Task: estimate the r²SCAN+rVV10 result for a top Mn atom (originally bonded to 5 Cl) carrying 1 en (en = ethylenediamine) on MnCl2(10-14) (1.58 nm² cell).
Answer: atomic charge of Mn from Bader analysis 1.43 e, total Bader charge of the ligands 0.15 e, Mn atom outward displacement 0.19 Å, smallest bond length linking the manganese atom to the surface 2.42 Å and number of remaining Mn–surface bonds 5

Task: estimate the HSE06 result for the La–H complex (La_Zr–H_i) in zircon (ZrSiO4) (charge +1, spin 1/2, about C1 symmetry, nucleus: Zr with 8 O at 2.06 to 2.30 Å, 2.22 Å from the atom with the most spin) (remark: this charge is never the stable one; the isotropic part is numerically unsure by about 3 MHz; the isotropic part lacks core polarization).
Answer: ⁹¹Zr isotropic hyperfine coupling constant 10.2 MHz

Q: What does r²SCAN give for the F–Hf complex (F_O–Hf_Ge) in α-quartz GeO2 (charge state +1)?
A: The Bader charge of one O atom 3.8 Å from the defect center is -1.29 e, the mean Bader charge on 2 O atoms at 4.1 Å from the defect centre is -1.27 e, the Bader charge of one O atom 4.2 Å from the defect center is -1.26 e, the Bader charge of one O atom 4.3 Å from the defect center is -1.25 e, the Bader charge of one Ge atom 4.5 Å from the defect center is 2.48 e and the mean Bader charge on 2 Ge atoms at 4.8 Å from the defect centre is 2.51 e.

Q: What does transition-state theory on rev-vdW-DF2//r²SCAN+rVV10 give for the reaction O-SiH2(NEt2)* + H2O → O-SiH2(OH)* + HNEt2 (co-reactant's ligand exchange; following O-H* + SiH2(NEt2)2 → O-SiH2(NEt2)* + HNEt2; the grafted Si is bonded to one O of the surface) on m-HfO2(-111) surface with mixed hydroxylation, 2.3 bridging and 2.3 terminal OH per nm² (1.31 nm² surface cell) (remark: r2SCAN+rVV10 missed its lab check on barriers; a higher saddle may lie on the way; the barrier may be largely the molecule's release from another site)?
A: The log10 of the number of barrier crossings per second per free site from the gas at 1 Torr, 300 °C is 4.6, the log10 of the number of barrier crossings per second per free site from the gas at 1 Torr, 400 °C is 4.1, the log10[k(100 °C)/s⁻¹], starting from the adsorbed state is 3.5, the log10[k(200 °C)/s⁻¹], starting from the adsorbed state is 5.6, the log10[k(300 °C)/s⁻¹], starting from the adsorbed state is 6.9 and the log10[k(400 °C)/s⁻¹], starting from the adsorbed state is 7.9.

Q: What does PBEsol ΔSCF on HSE06 geometries give for an Al atom (bonded to 4 O at 1.77 to 2.01 Å and 1 N at 2.01 Å; bonded to the added N; 0.1 Å into the amorphous InGa3Zn2O8 from the interface) at N on O's site with added H (charge 0; 1.0 Å into the amorphous InGa3Zn2O8 from the interface) in a stack of a-Al2O3 on a-InGa3Zn2O8 (remark: atoms' shifts narrowly missed their lab check; one small model of the interface; the frozen core made Al's shifts 12% off in test molecules; includes this model's interface dipole)?
A: The EB − ⟨EB⟩ for Al 2p (average taken inside the amorphous Al2O3 without the defect) is -0.12 eV, the initial-state contribution to the Al 2p core-level shift relative to the mean line position inside defect-free amorphous Al2O3 is 0.15 eV and the final-state contribution to the Al 2p core-level shift relative to the mean line inside defect-free amorphous Al2O3 is -0.27 eV.

Task: estimate the rev-vdW-DF2 result for Pt_i (intralayer) in free-standing monolayer 2H-MoTe2 (remark: such values missed their lab check).
Answer: (2+/+) defect level above the top of the valence band -0.48 eV, (2+/+) defect level below the bottom of the conduction band 1.59 eV, (+2/+1) charge transition level relative to the vacuum level -5.56 eV, (+/0) defect level above the top of the valence band 0.13 eV, donor ionization energy (+/0) 0.98 eV and (+1/0) charge transition level relative to the vacuum level -4.95 eV

Q: What does HSE06 give for the Ca–Li complex (Ca_Ga–Li_Ga) in β-Ga2O3 (charge -2, spin 1/2, on the Ga site with 4 O at a mean 1.84 Å and the Ga site with 6 O at a mean 2.00 Å, about C1 symmetry, nucleus: Ca with 6 O at 2.15 to 2.36 Å, part of the defect, 2.28 Å from the atom with the most spin) (remark: the isotropic part lacks core polarization)?
A: The isotropic hyperfine coupling constant a_iso of ⁴³Ca is 3.76 MHz and the anisotropic ⁴³Ca hyperfine constant b (A∥ = a + 2b) is 0.14 MHz.

Q: What does ωB97M-V/C-PCM//B3LYP-D4 with no outer waters give for the ligand-exchange equilibrium [Zr(OH)2(H2O)6]²⁺ + C7H6O3 ⇌ [Zr(C7H4O3)(H2O)6]²⁺ + 2 H2O in water (ligand, in any protonation state: salicylate) (remark: not checked against measurements, and ωB97M-V/SMD's mean absolute error on binding constants is 9.3 log units)?
A: The log Keq at 25 °C is 1.0.